{"compound": "Pt2Sn3", "space_group": "R-3c", "system": "(10-11) surface, 8.3 Å film", "method": "r2SCAN+SOC", "remark": "doubtful", "electronic density of states near the Fermi level (within about 0.2 eV) [states/eV per atom]": 0.476}
{"compound": "monoclinic Au3Sn2Sb2", "space_group": "C2/m", "system": "(110)-oriented surface, 8.1 Å thick", "method": "HSE", "electronic density of states near the Fermi level (within about 0.2 eV) [states/eV per atom]": 0.352}
{"compound": "HfPtNiZn", "space_group": "I-4m2", "system": "(100) surface, 5.9 Å film", "method": "HSEsol", "electronic density of states near the Fermi level (within about 0.2 eV) [states/eV per atom]": 0.536}
{"compound": "tetragonal Nb2Ru3Al", "space_group": "P4/mmm", "method": "GGA-PBEsol", "electronic density of states near the Fermi level (within about 0.2 eV) [states/eV per atom]": 0.836}
{"compound": "Ca3Zn4", "space_group": "Immm", "system": "(010) surface, 8.8 Å film", "method": "GGA-PBEsol", "electronic density of states near the Fermi level (within about 0.2 eV) [states/eV per atom]": 0.867}
{"compound": "tetragonal BaPtIn3", "space_group": "P4/nmm", "system": "(100)-oriented surface, 9.6 Å thick", "method": "vdW-DF3-opt1", "electronic density of states near the Fermi level (within about 0.2 eV) [states/eV per atom]": 0.628}
{"compound": "CaLaS2", "system": "(110)-oriented slab, thickness ≈ 12 Å, indexed as {100} in the underlying cubic cell", "method": "PBEsol+SOC", "electronic density of states near the Fermi level (within about 0.2 eV) [states/eV per atom]": 0.353}
{"compound": "tetragonal ZrTiSi", "space_group": "I4/mmm", "system": "(001)-oriented surface, 22.0 Å thick", "method": "GGA-PBEsol", "electronic density of states near the Fermi level (within about 0.2 eV) [states/eV per atom]": 1.058}
{"compound": "tetragonal YAg8", "space_group": "I4/mmm", "system": "(101)-oriented surface, 7.6 Å thick", "method": "optB86b-vdW", "remark": "doubtful", "electronic density of states near the Fermi level (within about 0.2 eV) [states/eV per atom]": 0.519}
{"compound": "Fe5Si", "space_group": "Cmmm", "system": "(010) surface, 5.9 Å film", "method": "N12", "electronic density of states near the Fermi level (within about 0.2 eV) [states/eV per atom]": 1.150, "electron spin polarization in an energy window around E_F [%]": -10.14, "highest spin moment of any atom [μ_B]": 2.183}
{"compound": "B20 PtAl", "system": "(001)-oriented surface, 4.9 Å thick", "method": "r²SCAN", "remark": "doubtful", "electronic density of states near the Fermi level (within about 0.2 eV) [states/eV per atom]": 0.362}
{"compound": "orthorhombic Ni3B", "space_group": "Cmcm", "system": "(100)-oriented surface, 6.8 Å thick", "method": "HSE", "electronic density of states near the Fermi level (within about 0.2 eV) [states/eV per atom]": 0.404}
{"compound": "In2GaSb3", "space_group": "C2/m", "system": "(110) surface, 8.6 Å film", "method": "GGA-PBEsol", "remark": "doubtful", "electronic density of states near the Fermi level (within about 0.2 eV) [states/eV per atom]": 0.370}
{"compound": "hexagonal Pd5AgSn3", "space_group": "P63/mcm", "system": "(11-20)-oriented surface, 7.9 Å thick", "method": "HSE12s", "electronic density of states near the Fermi level (within about 0.2 eV) [states/eV per atom]": 0.344}
{"compound": "orthorhombic AgPSe", "space_group": "Pnma", "system": "(100)-oriented surface, 12.3 Å thick", "method": "GGA-PBEsol", "electronic density of states near the Fermi level (within about 0.2 eV) [states/eV per atom]": 0.150}
{"compound": "Sc2In3", "space_group": "P4/m", "system": "(110) surface, 10.0 Å film", "method": "HSE", "electronic density of states near the Fermi level (within about 0.2 eV) [states/eV per atom]": 0.529}
{"compound": "tetragonal Ti5AlSb2", "space_group": "I4/mcm", "system": "(101)-oriented surface, 11.5 Å thick", "method": "vdW-DF-cx", "electronic density of states near the Fermi level (within about 0.2 eV) [states/eV per atom]": 1.155}
{"compound": "rhombohedral Mn2Fe2Co", "space_group": "R-3m", "system": "(10-11)-oriented surface, 8.4 Å thick", "method": "GGA-PBEsol", "remark": "doubtful", "electronic density of states near the Fermi level (within about 0.2 eV) [states/eV per atom]": 1.329, "electron spin polarization in an energy window around E_F [%]": -19.03, "highest spin moment of any atom [μ_B]": 2.652}
{"compound": "tetragonal ZrMnGe", "space_group": "I4/mmm", "method": "HSE", "electronic density of states near the Fermi level (within about 0.2 eV) [states/eV per atom]": 0.332, "electron spin polarization in an energy window around E_F [%]": -25.41, "highest spin moment of any atom [μ_B]": 4.117}
{"compound": "orthorhombic AuSn", "space_group": "Pnma", "system": "(110)-oriented surface, 9.9 Å thick", "method": "TASK", "remark": "doubtful", "electronic density of states near the Fermi level (within about 0.2 eV) [states/eV per atom]": 0.333}
{"compound": "orthorhombic Ca2Zn3Ge", "space_group": "Pmc21", "system": "(010)-oriented surface, 7.7 Å thick", "method": "HSE", "remark": "doubtful", "electronic density of states near the Fermi level (within about 0.2 eV) [states/eV per atom]": 0.470}
{"compound": "AuCu3-type USn3", "system": "(111)-oriented surface, 7.9 Å thick", "method": "DFT-LDA", "remark": "not the ground state; doubtful", "electronic density of states near the Fermi level (within about 0.2 eV) [states/eV per atom]": 2.509}
{"compound": "Au2Ag3Zn6", "system": "(001)-oriented slab, roughly 10 angstroms thick, using the ordered phase's crystallographic axes", "method": "DFT-LDA", "remark": "doubtful", "electronic density of states near the Fermi level (within about 0.2 eV) [states/eV per atom]": 0.312}
{"compound": "rhombohedral Cr3Fe", "space_group": "R-3m", "method": "GGA-PBEsol", "electronic density of states near the Fermi level (within about 0.2 eV) [states/eV per atom]": 1.101, "Fermi velocity averaged over the Fermi surface [10⁵ m/s]": 3.290, "electron spin polarization in an energy window around E_F [%]": 29.23, "G_H [GPa]": 123.2, "VRH-averaged elastic modulus E [GPa]": 320.0, "c11 [GPa]": 416.9}
{"compound": "tetragonal SrNiSi3", "space_group": "I4mm", "system": "(100)-oriented surface, 10.4 Å thick", "method": "DFT-LDA", "electronic density of states near the Fermi level (within about 0.2 eV) [states/eV per atom]": 0.433}
{"compound": "tetragonal PdAgSn4", "space_group": "P4/mmm", "system": "(101)-oriented surface, 7.6 Å thick", "method": "HSE", "remark": "doubtful", "electronic density of states near the Fermi level (within about 0.2 eV) [states/eV per atom]": 0.315}
{"compound": "Nb2MoZn", "space_group": "P4/mmm", "method": "HSE", "electronic density of states near the Fermi level (within about 0.2 eV) [states/eV per atom]": 0.328, "Fermi velocity averaged over the Fermi surface [10⁵ m/s]": 5.038}
{"compound": "trigonal RuRh2", "space_group": "P-3m1", "method": "HSE", "electronic density of states near the Fermi level (within about 0.2 eV) [states/eV per atom]": 0.818, "Fermi velocity averaged over the Fermi surface [10⁵ m/s]": 7.036}
{"compound": "tetragonal Ti3W2Zn", "space_group": "P4/mmm", "method": "rev-vdW-DF2", "electronic density of states near the Fermi level (within about 0.2 eV) [states/eV per atom]": 1.205}
{"compound": "monoclinic Sr2Pd2Ga", "space_group": "C2/c", "method": "HSE", "electronic density of states near the Fermi level (within about 0.2 eV) [states/eV per atom]": 0.252}
{"compound": "orthorhombic La3Pt3P2", "space_group": "Cmcm", "system": "(110)-oriented surface, 7.8 Å thick", "method": "HSE", "electronic density of states near the Fermi level (within about 0.2 eV) [states/eV per atom]": 0.461}
{"compound": "monoclinic V3PtN", "space_group": "C2/m", "system": "(110)-oriented surface, 10.6 Å thick", "method": "vdW-DF-C09", "electronic density of states near the Fermi level (within about 0.2 eV) [states/eV per atom]": 0.887}